Cu2Sn3 (P6_3/mmc) was studied in DFT (PBEsol), where its calculated band gap equals 0.0 eV.
the Co2MoPt (100) surface (I-4m2) (5.5 Å thick layer) was studied in DFT (PBEsol), where its density of states within about 0.2 eV of the Fermi level equals 1.500 states/eV per atom, its spin polarisation near the Fermi level equals -36.04 % and its largest spin moment on one atom equals 1.416 μB.
Within HSE06 hybrid DFT, the AgNiSc2 (110) surface (P4/mmm) (4.5 Å thick layer) is found to have a density of states within about 0.2 eV of the Fermi level of 0.750 states/eV per atom.
A (0001) surface slab of Cu3Sn (thickness ≈ 8 Å, In substituted for the outermost Sn) was studied in DFT-LDA, where its density of states within about 0.2 eV of the Fermi level equals 0.444 states/eV per atom.
An Al_{i}[0] center in AgAl3Ge2La3 (P31m) (27-atom supercell, referenced to the pure elements) was studied in N12 (remark: doubtful: it includes the strain energy of another functional's geometry), where its defect formation energy equals 2.3 eV.
CV3 (Cmcm) was studied in HSE06 hybrid DFT, where its density of states within about 0.2 eV of the Fermi level equals 0.344 states/eV per atom.
A Ga_{P}[0] center (site 2 of 6) in Ga7P6Sb (R3m) (42-atom supercell, referenced to the pure elements) was studied in DFT (PBEsol), where its defect formation energy equals 2.1 eV.
Within MS-PBEl, a Pd_{Rh} center in CrRh (P4/mmm) (1 in every 16 substituted) is found to have a density of states within about 0.4 eV of the Fermi level of 0.927 states/eV per atom.
Within v2-sregTM, Ta substituting for Sn in ZnSnSb2 (I-42d) (1 in 8) is found to have a net spin moment of the cell of 0.996 μB and a largest spin moment on one atom of 0.560 μB.
Al2AsGa4P4Sb (Cmmm) was studied in DFT (PBEsol), where its volume equals 18 Å³ per atom.
Within TM, the GaKPo2 (101) surface (I4/mcm) (11.0 Å thick layer) (remark: doubtful: it includes the strain energy of another functional's geometry) is found to have a surface energy of 0.3 J/m².
the B2Hf2Mn (101) surface (P4/mbm) (7.3 Å thick layer) was studied in DFT (PBEsol), where its density of states within about 0.2 eV of the Fermi level equals 0.611 states/eV per atom, its spin polarisation near the Fermi level equals -14.47 % and its largest spin moment on one atom equals 2.807 μB.